DFT results

NaGdO<sub>2</sub> (sodium gadolinium oxide) [I4<sub>1</sub>/amd] was studied in r²SCAN shifted to the HSE06 gap, where its absorption threshold for vertical transitions at α = 1 μm⁻¹ equals 5.52 eV, its calculated absorption onset relative to the band gap equals 0.11 eV, its absorption threshold for vertical transitions at α = 10 μm⁻¹ equals 6.02 eV, its direct optical absorption coefficient α at λ = 589 nm equals 0.00 per μm and its maximum theoretical PV efficiency for a 0.5-micrometer-thick absorber (direct absorption only) equals 0.0 %. Within r²SCAN shifted to the HSE06 gap, CsY(CO3)2 [C2/c] is found to have an absorption threshold for vertical transitions at α = 1 μm⁻¹ of 6.71 eV, a calculated absorption onset relative to the band gap of 0.57 eV, an absorption threshold for vertical transitions at α = 10 μm⁻¹ of 7.53 eV, a direct optical absorption coefficient α at λ = 589 nm of 0.00 per μm and a maximum theoretical PV efficiency for a 0.5-micrometer-thick absorber (direct absorption only) of 0.0 %. K<sub>3</sub>VO<sub>4</sub> (potassium vanadium oxide) [I-42m] was studied in r²SCAN shifted to the HSE06 gap, where its absorption threshold for vertical transitions at α = 1 μm⁻¹ equals 5.39 eV, its calculated absorption onset relative to the band gap equals 0.19 eV, its absorption threshold for vertical transitions at α = 10 μm⁻¹ equals 5.49 eV, its direct optical absorption coefficient α at λ = 589 nm equals 0.00 per μm and its maximum theoretical PV efficiency for a 0.5-micrometer-thick absorber (direct absorption only) equals 0.0 %. Mg<sub>2</sub>NiF<sub>6</sub> (magnesium nickel fluoride) [P4<sub>2</sub>/mnm] was studied in r²SCAN+U shifted to the HSE06 gap, where its absorption threshold for vertical transitions at α = 1 μm⁻¹ equals 7.03 eV, its calculated absorption onset relative to the band gap equals 0.39 eV, its absorption threshold for vertical transitions at α = 10 μm⁻¹ equals 7.08 eV, its direct optical absorption coefficient α at λ = 589 nm equals 0.00 per μm and its maximum theoretical PV efficiency for a 0.5-micrometer-thick absorber (direct absorption only) equals 0.0 %. Within r²SCAN+U shifted to the HSE06 gap, NaCrZr<sub>2</sub>F<sub>11</sub> (sodium chromium zirconium fluoride) [C2/m] is found to have an absorption threshold for vertical transitions at α = 1 μm⁻¹ of 3.91 eV, a calculated absorption onset relative to the band gap of 0.55 eV, an absorption threshold for vertical transitions at α = 10 μm⁻¹ of 5.67 eV, a direct optical absorption coefficient α at λ = 589 nm of 0.00 per μm and a maximum theoretical PV efficiency for a 0.5-micrometer-thick absorber (direct absorption only) of 0.1 %. Within r²SCAN shifted to the HSE06 gap, Yb(OH)<sub>3</sub> [R-3] is found to have an absorption threshold for vertical transitions at α = 1 μm⁻¹ of 5.31 eV, a calculated absorption onset relative to the band gap of 0.09 eV, an absorption threshold for vertical transitions at α = 10 μm⁻¹ of 5.43 eV, a direct optical absorption coefficient α at λ = 589 nm of 0.00 per μm and a maximum theoretical PV efficiency for a 0.5-micrometer-thick absorber (direct absorption only) of 0.0 %. C<sub>10</sub>H<sub>15</sub>Br<sub>2</sub>Cl<sub>3</sub>O [P2<sub>1</sub>] was studied in r²SCAN+rVV10 shifted to the HSE06 gap, where its absorption threshold for vertical transitions at α = 1 μm⁻¹ equals 5.32 eV, its calculated absorption onset relative to the band gap equals 0.06 eV, its absorption threshold for vertical transitions at α = 10 μm⁻¹ equals 5.43 eV, its direct optical absorption coefficient α at λ = 589 nm equals 0.00 per μm and its maximum theoretical PV efficiency for a 0.5-micrometer-thick absorber (direct absorption only) equals 0.0 %. BaGa2Se4 [Cccm] was studied in r²SCAN+rVV10 shifted to the HSE06 gap, where its absorption threshold for vertical transitions at α = 1 μm⁻¹ equals 3.76 eV, its calculated absorption onset relative to the band gap equals 0.94 eV, its absorption threshold for vertical transitions at α = 10 μm⁻¹ equals 3.93 eV, its direct optical absorption coefficient α at λ = 589 nm equals 0.00 per μm and its maximum theoretical PV efficiency for a 0.5-micrometer-thick absorber (direct absorption only) equals 0.5 %. Within r²SCAN shifted to the HSE06 gap, CsPbInF<sub>6</sub> (cesium lead indium fluoride) [Imma] is found to have an absorption threshold for vertical transitions at α = 1 μm⁻¹ of 5.84 eV, a calculated absorption onset relative to the band gap of 0.77 eV, an absorption threshold for vertical transitions at α = 10 μm⁻¹ of 6.13 eV, a direct optical absorption coefficient α at λ = 589 nm of 0.00 per μm and a maximum theoretical PV efficiency for a 0.5-micrometer-thick absorber (direct absorption only) of 0.0 %. Within r²SCAN shifted to the HSE06 gap, KNd(NH<sub>2</sub>)<sub>4</sub> [C2/c] (remark: 4f levels left out) is found to have an absorption threshold for vertical transitions at α = 1 μm⁻¹ of 4.32 eV, a calculated absorption onset relative to the band gap of 0.21 eV, an absorption threshold for vertical transitions at α = 10 μm⁻¹ of 5.46 eV, a direct optical absorption coefficient α at λ = 589 nm of 0.00 per μm and a maximum theoretical PV efficiency for a 0.5-micrometer-thick absorber (direct absorption only) of 0.0 %. Within r²SCAN shifted to the HSE06 gap, Na<sub>2</sub>LiPaS<sub>4</sub> (sodium lithium protactinium sulfide) [P2/m] is found to have an absorption threshold for vertical transitions at α = 1 μm⁻¹ of 2.98 eV, a calculated absorption onset relative to the band gap of 0.20 eV, an absorption threshold for vertical transitions at α = 10 μm⁻¹ of 3.15 eV, a direct optical absorption coefficient α at λ = 589 nm of 0.00 per μm and a maximum theoretical PV efficiency for a 0.5-micrometer-thick absorber (direct absorption only) of 5.1 %. C<sub>18</sub>H<sub>20</sub>O<sub>2</sub> [P-1] was studied in r²SCAN+rVV10 shifted to the HSE06 gap, where its absorption threshold for vertical transitions at α = 1 μm⁻¹ equals 4.64 eV, its calculated absorption onset relative to the band gap equals 0.06 eV, its absorption threshold for vertical transitions at α = 10 μm⁻¹ equals 4.73 eV, its direct optical absorption coefficient α at λ = 589 nm equals 0.00 per μm and its maximum theoretical PV efficiency for a 0.5-micrometer-thick absorber (direct absorption only) equals 0.0 %. Within r²SCAN shifted to the HSE06 gap, NaLiZnH4 [Cmcm] is found to have an absorption threshold for vertical transitions at α = 1 μm⁻¹ of 5.12 eV, a calculated absorption onset relative to the band gap of 0.42 eV, an absorption threshold for vertical transitions at α = 10 μm⁻¹ of 5.53 eV, a direct optical absorption coefficient α at λ = 589 nm of 0.00 per μm and a maximum theoretical PV efficiency for a 0.5-micrometer-thick absorber (direct absorption only) of 0.0 %. Within r²SCAN+rVV10 shifted to the HSE06 gap, C<sub>17</sub>H<sub>14</sub>O<sub>6</sub>S [P-1] is found to have an absorption threshold for vertical transitions at α = 1 μm⁻¹ of 3.67 eV, a calculated absorption onset relative to the band gap of 0.12 eV, an absorption threshold for vertical transitions at α = 10 μm⁻¹ of 4.00 eV, a direct optical absorption coefficient α at λ = 589 nm of 0.00 per μm and a maximum theoretical PV efficiency for a 0.5-micrometer-thick absorber (direct absorption only) of 0.6 %. Within r²SCAN+rVV10 shifted to the HSE06 gap, Tl<sub>2</sub>ZnCl<sub>4</sub> (thallium zinc chloride) [P2<sub>1</sub>/m] is found to have an absorption threshold for vertical transitions at α = 1 μm⁻¹ of 4.68 eV, a calculated absorption onset relative to the band gap of 0.16 eV, an absorption threshold for vertical transitions at α = 10 μm⁻¹ of 5.07 eV, a direct optical absorption coefficient α at λ = 589 nm of 0.00 per μm and a maximum theoretical PV efficiency for a 0.5-micrometer-thick absorber (direct absorption only) of 0.0 %. Al10Si2O19 [Cmc21] was studied in r²SCAN shifted to the HSE06 gap, where its absorption threshold for vertical transitions at α = 1 μm⁻¹ equals 6.36 eV, its calculated absorption onset relative to the band gap equals 1.03 eV, its absorption threshold for vertical transitions at α = 10 μm⁻¹ equals 7.91 eV, its direct optical absorption coefficient α at λ = 589 nm equals 0.00 per μm and its maximum theoretical PV efficiency for a 0.5-micrometer-thick absorber (direct absorption only) equals 0.0 %. Sr2SnI6 [C2/m] was studied in r²SCAN+rVV10 shifted to the HSE06 gap, where its absorption threshold for vertical transitions at α = 1 μm⁻¹ equals 3.22 eV, its calculated absorption onset relative to the band gap equals 0.21 eV, its absorption threshold for vertical transitions at α = 10 μm⁻¹ equals 3.86 eV, its direct optical absorption coefficient α at λ = 589 nm equals 0.00 per μm and its maximum theoretical PV efficiency for a 0.5-micrometer-thick absorber (direct absorption only) equals 2.5 %. Within r²SCAN shifted to the HSE06 gap, K2MgZrMo4O16 [C2/m] is found to have an absorption threshold for vertical transitions at α = 1 μm⁻¹ of 4.99 eV, a calculated absorption onset relative to the band gap of 0.36 eV, an absorption threshold for vertical transitions at α = 10 μm⁻¹ of 5.44 eV, a direct optical absorption coefficient α at λ = 589 nm of 0.00 per μm and a maximum theoretical PV efficiency for a 0.5-micrometer-thick absorber (direct absorption only) of 0.0 %. CsCrW<sub>2</sub>O<sub>8</sub> (cesium chromium tungsten oxide) [P-3m1] was studied in r²SCAN+U shifted to the HSE06 gap, where its absorption threshold for vertical transitions at α = 1 μm⁻¹ equals 4.91 eV, its calculated absorption onset relative to the band gap equals 0.23 eV, its absorption threshold for vertical transitions at α = 10 μm⁻¹ equals 5.54 eV, its direct optical absorption coefficient α at λ = 589 nm equals 0.00 per μm and its maximum theoretical PV efficiency for a 0.5-micrometer-thick absorber (direct absorption only) equals 0.0 %. LaCeBr6 [Amm2] was studied in r²SCAN+rVV10 shifted to the HSE06 gap, where its absorption threshold for vertical transitions at α = 1 μm⁻¹ equals 4.77 eV, its calculated absorption onset relative to the band gap equals 0.96 eV, its absorption threshold for vertical transitions at α = 10 μm⁻¹ equals 6.41 eV, its direct optical absorption coefficient α at λ = 589 nm equals 0.00 per μm and its maximum theoretical PV efficiency for a 0.5-micrometer-thick absorber (direct absorption only) equals 0.0 %. Within r²SCAN shifted to the HSE06 gap, CsNaTiO3 [Cmcm] is found to have an absorption threshold for vertical transitions at α = 1 μm⁻¹ of 5.28 eV, a calculated absorption onset relative to the band gap of 0.11 eV, an absorption threshold for vertical transitions at α = 10 μm⁻¹ of 5.55 eV, a direct optical absorption coefficient α at λ = 589 nm of 0.00 per μm and a maximum theoretical PV efficiency for a 0.5-micrometer-thick absorber (direct absorption only) of 0.0 %. SrLaMnNbO<sub>6</sub> [Pc] was studied in r²SCAN+U shifted to the HSE06 gap, where its absorption threshold for vertical transitions at α = 1 μm⁻¹ equals 3.53 eV, its calculated absorption onset relative to the band gap equals 0.11 eV, its absorption threshold for vertical transitions at α = 10 μm⁻¹ equals 3.77 eV, its direct optical absorption coefficient α at λ = 589 nm equals 0.00 per μm and its maximum theoretical PV efficiency for a 0.5-micrometer-thick absorber (direct absorption only) equals 1.2 %. GdCm(PO<sub>4</sub>)<sub>2</sub> [I-4m2] was studied in r²SCAN shifted to the HSE06 gap, where its absorption threshold for vertical transitions at α = 1 μm⁻¹ equals 7.32 eV, its calculated absorption onset relative to the band gap equals 0.30 eV, its absorption threshold for vertical transitions at α = 10 μm⁻¹ equals 8.71 eV, its direct optical absorption coefficient α at λ = 589 nm equals 0.00 per μm and its maximum theoretical PV efficiency for a 0.5-micrometer-thick absorber (direct absorption only) equals 0.0 %. Ba4MnGa2S6F4 [Cmce] was studied in r²SCAN shifted to the HSE06 gap, where its absorption threshold for vertical transitions at α = 1 μm⁻¹ equals 4.21 eV, its calculated absorption onset relative to the band gap equals 0.33 eV, its absorption threshold for vertical transitions at α = 10 μm⁻¹ equals 4.87 eV, its direct optical absorption coefficient α at λ = 589 nm equals 0.00 per μm and its maximum theoretical PV efficiency for a 0.5-micrometer-thick absorber (direct absorption only) equals 0.0 %.